Within a mean-field microkinetic model on r2SCAN+rVV10//rev-vdW-DF2 (worse than guessing on published processes), thermal ALD of Ru on Ru(0001) from Ru(hfac)2(CO)2, then Si2H6 (doses: 10 Pa for 2 s then 100 Pa for 10 s, with 5 s purges, hfac: hexafluoroacetylacetonate) (remark: this model missed its lab check; the model has no sink for the precursor's carbon, so any that stays limits growth; no growth of Ru, with solid SiC favoured; that may be false, as this functional puts deposition too far uphill) is found to have a net growth per cycle (GPC) of Ru at 200 °C of 0.00 atoms/nm². A Ga atom (bonded to 4 O; 3.88 Å from the defect) at an O vacancy with one H 3.5 Å away (charge -1; as H on metal; the missing O was bonded to 3 In and 1 Zn; the metals nearest to the vacant site are Zn at 1.5 Å, Zn at 1.7 Å, Zn at 1.8 Å, Zn at 2.4 Å and Zn at 3.2 Å) in amorphous InGaZnO4 was studied in LAK on r2SCAN geometries (remark: such values missed their lab check; a learned potential made the glass; metals trap two of the electrons, and in HSE06 such forms are almost never as stable as charge +1; includes a lasting rearrangement of the glass), where its ⁷¹Ga quadrupolar coupling constant C_Q equals -9.3 MHz. An In atom (bonded to 5 O; 2.67 Å from the defect) at an O vacancy holding one H (charge -1; as H on metal; the missing O was bonded to 2 In and 2 Ga; nearest metals Ga at 2.3 Å, In at 2.3 Å, Ga at 2.5 Å, In at 2.7 Å and Ga at 2.8 Å) in a-InGaO (In:Ga = 1:1) was studied in LAK on r2SCAN geometries (remark: such values missed their lab check, which had only other elements; a learned potential made the glass; it may ionize in a larger cell; metals trap two of the electrons, and in HSE06 such forms are almost never as stable as charge +1), where its C_Q(¹¹⁵In) equals 318 MHz. Within PBEsol on r2SCAN geometries, solute Mn atoms in Pd₂Si (P6̄2m) (Δμi ≤ 0 and vacancy E_f ≥ 0 as the only bounds on the rich limits, no limits from other compounds) (remark: not checked against measurements) is found to have an activation energy for interstitial diffusion at equilibrium under Pd-rich conditions, referenced to the most stable site of 4.51 eV and an activation energy for interstitial diffusion at equilibrium under Si-rich conditions, referenced to the most stable site of 4.30 eV. A complex of a W dopant on a Hf site and an Y dopant on a Hf site (WHf–YHf) in ordered Hf₀.₅Zr₀.₅O₂ (Pc) (polar o-phase, layer-ordered Hf/Zr (alternating (001) planes), q = -1, S = 1 state, quasi-C1 symmetry) was studied in DD-PBE0 on HSE06 geometries, where its total net spin on hafnium atoms equals 0.02 electrons, its total net spin on oxygen atoms equals 0.42 electrons, its total net spin on tungsten atoms equals 1.50 electrons, its total net spin on yttrium atoms equals 0.00 electrons and its total net spin on zirconium atoms equals 0.06 electrons. Within r2SCAN+rVV10, monoclinic (P21/c) HfO2 with Sr on 6.25% of the cation sites and Nb on 12.5% of the cation sites (stress-free, one quasi-random Hf26Nb4Sr2O64 cell) is found to have a mean Nb charge state from Bader partitioning, positive for electron loss of 2.86 e, a mean Hf charge state from Bader partitioning, positive for electron loss of 2.72 e, a mean Sr charge state from Bader partitioning, positive for electron loss of 1.58 e and a mean O charge state from Bader partitioning, positive for electron loss of -1.33 e. Within G0W0@ωB97X-D3(BJ)//ωB97X-D3(BJ), gaseous IrCp(thf) (name: (cyclopentadienyl)(tetrahydrofuran)iridium) (remark: not checked against measurements; a ground state's spin is unsure) is found to have a binding energy of occupied level 19, counted from the highest, with levels of like energy grouped of 15.6 eV, a binding energy of occupied level 20, counted from the highest, with levels of like energy grouped of 15.7 eV, a binding energy of occupied level 21, counted from the highest, with levels of like energy grouped of 17.0 eV, a binding energy of occupied level 22, counted from the highest, with levels of like energy grouped of 17.4 eV, a binding energy of occupied level 23, counted from the highest, with levels of like energy grouped of 17.8 eV and a binding energy of occupied level 24, counted from the highest, with levels of like energy grouped of 17.8 eV. An O atom (bonded to 2 In and 1 Zn; 3.83 Å from the defect) at an O vacancy holding one H (charge +1; as H on metal; the missing O was bonded to 3 In and 1 Zn; nearest metals In at 2.1 Å, In at 2.2 Å, Zn at 2.6 Å, In at 2.7 Å and Zn at 2.9 Å) in non-crystalline In–Ga–Zn oxide with [In]:[Ga]:[Zn] = 3:1:1 was studied in r2SCAN meta-GGA (remark: not checked against measurements; a learned potential made the glass; without the cell's charged background, about 0.2 eV higher per unit of positive charge; with the core hole its sign may differ), where its O 1s BE shift (initial state only) vs. mean O BE of the defect-free film equals 0.52 eV and its initial-state contribution to the O 1s binding energy shift, referenced to the same atom with no defect present equals 0.20 eV. Within HSE06 on r2SCAN geometries, an In atom (with a share of the trapped electrons; neighbours O at 2.08, 2.22, 2.25 and 2.56 Å; nearest metal Ga at 2.68 Å; 5.34 Å from the defect) at interstitial H (charge -1; as a hydroxyl; nearest metals Ga at 2.6 Å, Ga at 2.6 Å, Ga at 2.8 Å, Ga at 3.4 Å and Zn at 3.4 Å) in non-crystalline In–Ga–Zn oxide with [In]:[Ga]:[Zn] = 2:3:1 (remark: such values missed their lab check, which had only other elements; a learned potential made the glass; it may ionize in a larger cell; metals trap two of the electrons, and in HSE06 such forms are almost never as stable as charge +1) is found to have a C_Q(¹¹⁵In) of -358 MHz and a quadrupolar asymmetry parameter ηQ of 0.59. Within r2SCAN+rVV10 on rescaled r2SCAN geometries, B at a vacancy trap on the Ru sublattice of Ru₂Al₃ (I4/mmm) (4 Ru and 1 Al neighbouring B, after migration of one Al from its own sublattice to that of Ru) (remark: not checked against measurements) is found to have a ZPE-uncorrected E_bind(B_i–vacancy) with attraction taken as positive of 1.38 eV and a B–vacancy binding energy (relative to interstitial B, positive for attraction, with r2SCAN ZPE correction) of 1.41 eV. the second transition state in the aqueous cleavage of the Si-O bond of Si(OH)3-OPO(OH)2 (a cluster model of phosphosilicate glass) by HF with HCl (3 further explicit waters, etchant at 1 mol/L, its parts already together, associative path; at this point: Si-O breaks) was studied in B3LYP-D4/C-PCM, where its Si–O_LG distance (LG: leaving group) equals 2.269 Å and its imaginary-mode frequency νi (magnitude) equals 150 cm-1. Within rev-vdW-DF2, a single Pd_Al defect 1.1 Å beneath the Al-terminated Al₃Ti(110) surface is found to have a perpendicular height of palladium measured from the outermost atoms of the clean surface of -1.15 Å, a shift of Pd from its lattice site of 0.04 Å, a nearest-neighbor Pd–Al distance of 2.68 Å, a nearest-neighbor Pd–Ti distance of 2.81 Å, a QTAIM charge of Pd of -1.67 e and a Δr_max (host atoms) of 0.12 Å. Within ωB97M-V//r2SCAN+rVV10 with a CCSD(T) cluster correction, the reaction P(SiH3)3(g) + Cl* → P(SiH3)2* + SiH3Cl(g) (exchange with a surface group; the two bonds swap partners) at a surface Ge atom on Cl-covered Ge(001)-2×1 (surface supercell of 2.56 nm²) (remark: not checked against measurements) is found to have a forward reaction barrier from the adsorbed state of 0.55 eV, a transition state energy with respect to the isolated reactants of 0.07 eV and a reverse activation energy from the adsorbed products of 0.88 eV. Within DFT-LDA, orthorhombic antipolar ZrO₂ (space group No. 61, Pbca) containing zinc on 3.12% of its cation sites and charge-balancing oxygen vacancies on 1.56% of its O sites (+2% biaxial strain relative to the polar phase's (001) plane, lowest-energy orientation for this phase, one Zr₃₁ZnO₆₃ SQS cell) (remark: not checked against measurements) is found to have an energy relative to the polar orthorhombic Pca2_1 film of -18.6 meV per formula unit. A neutral S atom on Si's site in clean Si(001)-(2×1) capped with a single atomic layer of Sb (surface supercell of 2.36 nm²) was studied in RPBE//r2SCAN+rVV10 (remark: r2SCAN+rVV10 missed its lab check; may include the trapping of the dopant's carrier), where its segregation energy from layer 9 to layer 4 (beneath a dimer row), negative if favorable equals 0.11 eV and its segregation energy from layer 9 to layer 6, negative if favorable equals -0.03 eV. The band of the O-H stretch of hydrogen-bonded OH bonded to two Hf (the lower in wavenumber of 2 such; one mode per cell) at the reacting site after the step O-H* + Si2Cl6 → O-Si(SiCl3)Cl2* + HCl (SiCl3 = trichlorosilyl) on (1̄11) facet of monoclinic HfO₂ hydroxylated to 2.3 terminal and 2.3 bridging OH sites per nm² (simulation cell of 1.3 nm²) was studied in DFT (PBEsol) (remark: such values missed their lab check in r2SCAN+rVV10; the product may have lower forms), where its ν̃_harm equals 2774 cm-1. Within HSE06 on r2SCAN+rVV10 geometries, rock salt Al0.75Sc0.25N with P on 4.17% of the anion sites (stress-free, Al₃₆Sc₁₂P₂N₄₆ SQS supercell, one configuration) (remark: this method missed its lab check) is found to have a calculated electronic band gap (counting any defect levels) of 2.08 eV. Within DD-PBE0 on HSE06 geometries, a Sb dopant on a Hf site (SbHf) in zircon-type HfSiO₄ (charge 0, spin 1/2, about D2d symmetry, nucleus: O with 1 Si at 1.62 Å and 2 Hf at 2.11 to 2.27 Å, 4.54 Å from the atom with the most spin, mean of 4 alike) (remark: this charge is never the stable one; the sign means little, as η is near 1) is found to have an eQV_zz/h at the ¹⁷O nucleus of -2.90 MHz. the first transition state in the aqueous cleavage of the Si-H bond of Si(SiH3)2(OH)-H (a cluster model of silicon) by HF with H3O⁺ (3 further explicit waters, etchant at 1 mol/L, its parts already together, associative path; at this point: Si-F forms and 2 H transfers) was studied in B3LYP-D4/C-PCM, where its Si–H_LG distance (LG: leaving group) equals 1.475 Å, its imaginary-mode frequency νi (magnitude) equals 166 cm-1, its silicon–fluorine separation along the forming bond equals 2.328 Å and its ∠(incoming group···central atom–leaving group) equals 78 degrees. Within r2SCAN on r2SCAN+rVV10 geometries, a vacuum-separated HfO₂ (1̄11) slab containing 6 cation layers and constructed from the monoclinic structure (space group P21/c) ((2×1) slab cell, clean, 2 Y-for-Hf substitution and 1 V_O per 87 Å² surface unit cell, dopants at the slab centre) (remark: not checked against measurements) is found to have an E_sol vs. Y₂O₃ (bixbyite, consumed) and HfO₂ (monoclinic, released) of 0.838 eV per Y and a doping-induced change in vacuum-level offset (absolute value) of 0.21 eV. Within ωB97X-D3(BJ), the transition state for conversion of IrF₆ and CH₃CH₂OH into Ir(CH₃CH₂O)F₅ and HF by homogeneous vapor-phase protonolysis (quartet pathway) is found to have an interatomic distance R(H-F) of the incipient bond of 0.94 Å and a Mayer bond order of the forming H-F bond of 0.90. the reaction Ni(dmap)2* → Ni(dmap)* + dmap* on Ni/Si-terminated NiSi(111) precovered with 13.0 Si per nm² (1.54 nm² cell, dmap: 1-dimethylamino-2-propoxide) was studied in r2SCAN+rVV10//rev-vdW-DF2 (remark: the same calculation in rev-vdW-DF2 missed its lab check on clean surfaces' barriers; the surface itself rearranges; the search may have missed a lower arrangement of the layer), where its Ea of the reverse step, with the products adsorbed apart as the reference equals 3.93 eV. Si–N bond cleavage in the silicon nitride cluster model Si(NH₂)₂(OH)-N(SiH₃)₂ by HF with H₃PO₄ in aqueous solution (with 3 extra water molecules treated explicitly, 1 mol L⁻¹ preassembled etchant, via an associative pathway) was studied in ωB97M-V/C-PCM//B3LYP-D4 (remark: this method missed its lab check), where its free energy of the pre-reaction complex with respect to the isolated reactants at 25 °C equals 15.9 kJ/mol, its G(first intermediate, adduct) − G(separated reactants) at 25 °C equals -18.0 kJ/mol, its Gibbs free energy of TS2 (2 H transfers) relative to the separated reactants at 25 °C equals 7.1 kJ/mol, its relative Gibbs energy of the adduct INT2 (25 °C, separated reactants as zero) equals -51.9 kJ/mol, its TS3 free energy relative to infinitely separated reactants (Si–F bond-forming step with 2 H transfers, T = 25 °C) equals 6.5 kJ/mol and its G(INT3, adduct) − G(separated reactants) at 25 °C equals -85.5 kJ/mol. a W adatom on Mo(211) was studied in transition-state theory on RPBE with r2SCAN+rVV10's prefactor (remark: the same calculation in r2SCAN+rVV10 missed its lab check on barriers; the adatom is metastable, as it's lower once it enters or rearranges the surface), where its single-path hopping rate in the second most favorable direction at 25 °C equals 5.8e-30 s⁻¹, its single-path hopping rate in the second most favorable direction at 100 °C equals 1.2e-21 s⁻¹, its single-path hopping rate in the second most favorable direction at 250 °C equals 3.8e-12 s⁻¹ and its single-path hopping rate in the second most favorable direction at 400 °C equals 7e-07 s⁻¹. An O atom (bonded to C and Al, and to Si of the surface) of intact adsorbed AlMe2(OiPr) on clean β-Si₃N₄(0001) surface (θ = 0.67 nm⁻²) was studied in PBEsol ΔSCF on r2SCAN+rVV10 geometries (remark: its lab check passed, but had no case like this; the surface is metastable, as it has a lower form; at best metastable, as a reacted form is lower), where its O 1s binding energy (referenced to the vacuum level of the adsorbate-free surface, calibrated to one measured line) equals 539.20 eV. Within r2SCAN meta-GGA, the nearest metal to an H on metal at interstitial H (charge -1) in non-crystalline In–Ga–Zn oxide with [In]:[Ga]:[Zn] = 1:2:1 (remark: such values missed their lab check; a learned potential made the glass; most sites include a lasting rearrangement of the glass; most sites probably have a lower form) is found to have a ⁶⁷Zn nuclear quadrupole coupling constant C_Q (mean absolute value, 12 sites with Zn in that position) of 22.8 MHz, a lowest absolute value of C_Q(⁶⁷Zn) across 12 Zn-occupied sites of 11.0 MHz, a ⁶⁷Zn NMR quadrupolar coupling magnitude abs(C_Q), highest of 12 Zn sites of 36.1 MHz, a spread (1 s.d.) in the absolute value of the nuclear quadrupole coupling constant C_Q of ⁶⁷Zn among 12 sites where the atom is zinc of 7.5 MHz, a size of the quadrupole coupling C_Q of ⁶⁷Zn, mean over the 9 sites where it's bonded to 3 O and 1 H of 23.5 MHz and a size of the quadrupole coupling C_Q of ⁶⁷Zn, mean over the 3 sites where it's bonded to 4 O and 1 H of 20.9 MHz. Within optB88-vdW//rev-vdW-DF2, the surface dissociation step CHCC* + * → CCC* + H* on Al/Ru-terminated RuAl(110) (remark: the same calculation in rev-vdW-DF2 missed its lab check) is found to have an activation barrier relative to the adsorbed reactant of 0.98 eV. A complex of a N interstitial defect and a Hf monovacancy (Nᵢ–V_Hf) in HfSi (Pnma) was studied in PBEsol + defect scattering theory (remark: not checked against measurements; only the initial slope, as a whole at.% may add far less; spin-orbit coupling would change it), where its Δρ0,avg/c in the dilute limit equals 117 μΩ cm per at.%. Within r2SCAN on r2SCAN+rVV10 geometries, an O atom (in C5H7O2; bonded to C, and to In of the surface; one of 2 alike) of reacted acetylacetone (enol) (split into C5H7O2 (on In) and H (on O)) on fluorinated bixbyite In₂O₃(111) with a bridging fluorine density of 3.4 × 10¹⁴ cm⁻² (θ = 0.56 nm⁻²) (remark: other products may be lower) is found to have a Bader charge on O in the ground state of -1.23 e, a Bader charge on core-ionised O, counting the hole's positive charge of -0.74 e, a change in adsorbate Bader electron population from the ground state to the core-hole state (overestimates electron transfer) of 0.20 and a max–min spread in initial-state O 1s chemical shifts among like atoms of 0.11 eV. TaCl5 adsorbed on GaN(0001), with OH on three in four of the top Ga atoms and H2O on the rest (coverage 0.95 per nm², intact) was studied in HSE06-D3//r2SCAN+rVV10 (remark: not checked against measurements; the slab has an unscreened polarization field; the surface is metastable, as it has a lower form; a bond of the surface opens), where its adsorption energy (negative if bound) equals -2.14 eV. A Co dopant on a Ti site (CoTi) in rutile TiO₂ (P4₂/mnm) (total magnetization (μB): 3 for q = +2, 2 for q = +1) was studied in DD-r2SCAN (remark: the same atoms are lower as another defect; one charge is never the lowest (negative U); depends on the cell's size; the host itself traps this carrier about as well), where its (2+/1+) double donor level above the valence band equals 0.63 eV and its (2+/1+) double donor level below the conduction band equals 2.84 eV. Within r2SCAN+rVV10, P (Cmce) (black-phosphorus-type structure, axes a < c < b, in tension along [001], other stresses relaxed) is found to have a d(P–P) (most elongated P–P bond, tensile strain ε = 12.5%) of 2.276 Å, a d(P–P) (most elongated P–P bond, tensile strain ε = 15%) of 2.284 Å, a d(P–P) (most elongated P–P bond, tensile strain ε = 17.5%) of 2.292 Å, a d(P–P) (most elongated P–P bond, tensile strain ε = 20%) of 2.303 Å, a d(P–P) (most elongated P–P bond, tensile strain ε = 22.5%) of 2.315 Å and a d(P–P) (most elongated P–P bond, tensile strain ε = 25%) of 2.329 Å.